Computed values

amorphous phase of In-Ga-Zn-O with 2:3:1 cation stoichiometry, In atom (bonded to 6 O at 2.08 to 2.47 Å), defect-free, quenched sample 8
functional: HSE06 on r²SCAN geometries
remark: such values missed their lab check, which had only other elements; a learned potential made the glass
¹¹⁵In NMR quadrupolar coupling parameter C_Q: -267 MHz

amorphous phase of In-Ga-Zn-O with 4:1:1 cation stoichiometry, In atom (bonded to 5 O; 2.45 Å from the defect) at an O vacancy (charge 0; the missing O was bonded to 4 In; nearest metals In at 1.8 Å, In at 2.0 Å, In at 2.4 Å, In at 2.7 Å and In at 3.6 Å)
functional: r²SCAN
remark: such values missed their lab check, which had only other elements; a learned potential made the glass; it may ionize in a larger cell; the sign means little, as η is near 1
¹¹⁵In NMR quadrupolar coupling parameter C_Q: -247 MHz
asymmetry parameter of the nuclear quadrupole interaction: 0.94